Computed values

a-C76Si14O10 (2.637 g/cc)
functional: r2SCAN+rVV10
remark: a learned potential made the glass
specific heat capacity in the harmonic approximation at 100 K: 0.154 J g⁻¹ K⁻¹
specific heat capacity in the harmonic approximation at 150 K: 0.303 J g⁻¹ K⁻¹
specific heat capacity in the harmonic approximation at 200 K: 0.457 J g⁻¹ K⁻¹
specific heat capacity in the harmonic approximation at 250 K: 0.604 J g⁻¹ K⁻¹
specific heat capacity in the harmonic approximation at 300 K: 0.738 J g⁻¹ K⁻¹
specific heat capacity in the harmonic approximation at 400 K: 0.962 J g⁻¹ K⁻¹

a-Si17C83 (2.499 g/cc)
functional: r2SCAN+rVV10
remark: a learned potential made the glass
specific heat capacity in the harmonic approximation at 100 K: 0.152 J g⁻¹ K⁻¹
specific heat capacity in the harmonic approximation at 150 K: 0.309 J g⁻¹ K⁻¹
specific heat capacity in the harmonic approximation at 200 K: 0.470 J g⁻¹ K⁻¹
specific heat capacity in the harmonic approximation at 250 K: 0.622 J g⁻¹ K⁻¹
specific heat capacity in the harmonic approximation at 300 K: 0.759 J g⁻¹ K⁻¹
specific heat capacity in the harmonic approximation at 400 K: 0.983 J g⁻¹ K⁻¹

amorphous Fe50Co38B12 alloy
functional: DFT (r2SCAN)
remark: a learned potential made the glass
specific heat capacity in the harmonic approximation at 100 K: 0.235 J g⁻¹ K⁻¹
specific heat capacity in the harmonic approximation at 150 K: 0.326 J g⁻¹ K⁻¹
specific heat capacity in the harmonic approximation at 200 K: 0.378 J g⁻¹ K⁻¹
specific heat capacity in the harmonic approximation at 250 K: 0.409 J g⁻¹ K⁻¹
specific heat capacity in the harmonic approximation at 300 K: 0.428 J g⁻¹ K⁻¹
specific heat capacity in the harmonic approximation at 400 K: 0.450 J g⁻¹ K⁻¹

amorphous 72.6TiO2-19.7La2O3-7.6Al2O3 (mol%)
functional: r2SCAN+rVV10
remark: a learned potential made the glass
specific heat capacity in the harmonic approximation at 500 K: 0.602 J g⁻¹ K⁻¹
specific heat capacity in the harmonic approximation at 600 K: 0.623 J g⁻¹ K⁻¹

amorphous 54.5HfO2-16.2Al2O3-13.6La2O3-15.6ZrO2 (mol%)
functional: r2SCAN+rVV10
remark: a learned potential made the glass
specific heat capacity in the harmonic approximation at 100 K: 0.143 J g⁻¹ K⁻¹
specific heat capacity in the harmonic approximation at 150 K: 0.214 J g⁻¹ K⁻¹
specific heat capacity in the harmonic approximation at 200 K: 0.271 J g⁻¹ K⁻¹
specific heat capacity in the harmonic approximation at 250 K: 0.313 J g⁻¹ K⁻¹
specific heat capacity in the harmonic approximation at 300 K: 0.345 J g⁻¹ K⁻¹
specific heat capacity in the harmonic approximation at 400 K: 0.385 J g⁻¹ K⁻¹

amorphous 88.3SiO2-11.7K2O (mol%)
functional: r2SCAN+rVV10
remark: a learned potential made the glass
specific heat capacity in the harmonic approximation at 100 K: 0.302 J g⁻¹ K⁻¹
specific heat capacity in the harmonic approximation at 150 K: 0.442 J g⁻¹ K⁻¹
specific heat capacity in the harmonic approximation at 200 K: 0.557 J g⁻¹ K⁻¹
specific heat capacity in the harmonic approximation at 250 K: 0.652 J g⁻¹ K⁻¹
specific heat capacity in the harmonic approximation at 300 K: 0.732 J g⁻¹ K⁻¹
specific heat capacity in the harmonic approximation at 400 K: 0.853 J g⁻¹ K⁻¹

amorphous 75.8SiO2-24.2Al2O3 (mol%)
functional: r2SCAN+rVV10
remark: a learned potential made the glass
specific heat capacity in the harmonic approximation at 500 K: 0.986 J g⁻¹ K⁻¹
specific heat capacity in the harmonic approximation at 600 K: 1.05 J g⁻¹ K⁻¹

a-Si46C54 (2.310 g/cc)
functional: r2SCAN+rVV10
remark: a learned potential made the glass
specific heat capacity in the harmonic approximation at 100 K: 0.185 J g⁻¹ K⁻¹
specific heat capacity in the harmonic approximation at 150 K: 0.366 J g⁻¹ K⁻¹
specific heat capacity in the harmonic approximation at 200 K: 0.533 J g⁻¹ K⁻¹
specific heat capacity in the harmonic approximation at 250 K: 0.673 J g⁻¹ K⁻¹
specific heat capacity in the harmonic approximation at 300 K: 0.786 J g⁻¹ K⁻¹
specific heat capacity in the harmonic approximation at 400 K: 0.945 J g⁻¹ K⁻¹

amorphous Zn75Sn20In5 oxide
functional: r2SCAN+rVV10
remark: a learned potential made the glass
specific heat capacity in the harmonic approximation at 500 K: 0.516 J g⁻¹ K⁻¹
specific heat capacity in the harmonic approximation at 600 K: 0.530 J g⁻¹ K⁻¹

amorphous 67.5HfO2-18.3Al2O3-7.1TiO2-7.1ZrO2 (mol%)
functional: r2SCAN+rVV10
remark: a learned potential made the glass
specific heat capacity in the harmonic approximation at 100 K: 0.133 J g⁻¹ K⁻¹
specific heat capacity in the harmonic approximation at 150 K: 0.206 J g⁻¹ K⁻¹
specific heat capacity in the harmonic approximation at 200 K: 0.266 J g⁻¹ K⁻¹
specific heat capacity in the harmonic approximation at 250 K: 0.312 J g⁻¹ K⁻¹
specific heat capacity in the harmonic approximation at 300 K: 0.347 J g⁻¹ K⁻¹
specific heat capacity in the harmonic approximation at 400 K: 0.393 J g⁻¹ K⁻¹

amorphous 55.8HfO2-16.3Al2O3-27.9SiO2 (mol%)
functional: r2SCAN+rVV10
remark: a learned potential made the glass
specific heat capacity in the harmonic approximation at 500 K: 0.467 J g⁻¹ K⁻¹
specific heat capacity in the harmonic approximation at 600 K: 0.489 J g⁻¹ K⁻¹

amorphous 49TiO2-18.7Nb2O5-21.9SiO2-10.3Al2O3 (mol%)
functional: r2SCAN+rVV10
remark: a learned potential made the glass
specific heat capacity in the harmonic approximation at 500 K: 0.749 J g⁻¹ K⁻¹
specific heat capacity in the harmonic approximation at 600 K: 0.783 J g⁻¹ K⁻¹